Q: What does band alignment (HSE06, as a correction to r²SCAN+rVV10) give for a (10-10) slab of wurtzite BeTe (against: CdTe)?
A: The HSE06 conduction band offset relative to CdTe for the most stable surface is 1.52 eV, the HSE06 valence band offset (hole barrier) from CdTe at the most stable surface is -0.18 eV and the minimum band offset relative to CdTe (HSE06) is -0.18 eV.

Task: estimate the band alignment (HSE06, as a correction to r²SCAN+rVV10) result for a (0001) slab of Ba₇S₃F₈ (space group R-3m, rhombohedral) (against: CdTe).
Answer: HSE06 conduction band offset relative to CdTe for the most stable surface 3.65 eV, HSE06 valence band offset (hole barrier) from CdTe at the most stable surface -0.74 eV and minimum band offset relative to CdTe (HSE06) -0.74 eV

Task: estimate the band alignment (HSE06, as a correction to r²SCAN+rVV10) result for a (10-14) slab of Si₅O(AsO₄)₆ (space group R-3, rhombohedral) (against: CdTe).
Answer: HSE06 conduction band offset relative to CdTe for the most stable surface -0.93 eV, HSE06 valence band offset (hole barrier) from CdTe at the most stable surface 5.22 eV and minimum band offset relative to CdTe (HSE06) -0.93 eV

Q: What does band alignment (HSE06, as a correction to r²SCAN+rVV10) give for a (10-10) slab of wurtzite BeSe (space group P6₃mc, hexagonal) (against: CdTe)?
A: The HSE06 conduction band offset relative to CdTe for the most stable surface is 1.90 eV, the HSE06 valence band offset (hole barrier) from CdTe at the most stable surface is 0.64 eV and the minimum band offset relative to CdTe (HSE06) is 0.64 eV.

Q: What does band alignment (HSE06, as a correction to r²SCAN+rVV10) give for the (210) surface of Mg4MnTe5 (space group I-4) (against: CdTe)?
A: The HSE06 conduction band offset relative to CdTe for the most stable surface is 1.06 eV, the HSE06 valence band offset (hole barrier) from CdTe at the most stable surface is 0.36 eV and the minimum band offset relative to CdTe (HSE06) is 0.36 eV.

Task: estimate the band alignment (HSE06, as a correction to r²SCAN+rVV10) result for a (01-12) slab of CaSnF₆ (space group R-3, rhombohedral) (against: CdTe).
Answer: HSE06 conduction band offset relative to CdTe for the most stable surface 0.21 eV, HSE06 valence band offset (hole barrier) from CdTe at the most stable surface 6.09 eV and minimum band offset relative to CdTe (HSE06) 0.21 eV

Task: estimate the band alignment (HSE06, as a correction to r²SCAN+rVV10) result for the (100) surface of CaDy2O4 (space group Fd-3m) (against: CdTe) (remark: 4f levels left out).
Answer: HSE06 conduction band offset relative to CdTe for the most stable surface 3.88 eV, HSE06 valence band offset (hole barrier) from CdTe at the most stable surface 0.21 eV and minimum band offset relative to CdTe (HSE06) 0.21 eV

Q: What does band alignment (HSE06, as a correction to r²SCAN+rVV10) give for the (001) surface of K2Ba3Hf2O5ClF5 (space group P4/nmm) (against: CdTe)?
A: The HSE06 conduction band offset relative to CdTe for the most stable surface is 3.41 eV, the HSE06 valence band offset (hole barrier) from CdTe at the most stable surface is 0.14 eV and the minimum band offset relative to CdTe (HSE06) is 0.14 eV.